DFT results

With mBEEF, we obtain for tetragonal SrMoFeP2 (No. 119) (moments aligned ↑↑↓) (remark: doubtful) a relative energy ΔE (FM start = 0) of 14.45 meV per Fe atom.
Calculations on hexagonal NaFeH3 (No. 194) (↑↑↓↓ spin order) with r²SCAN+SOC (remark: doubtful) yield a relative energy ΔE (FM start = 0) of 257.3 meV per Fe atom.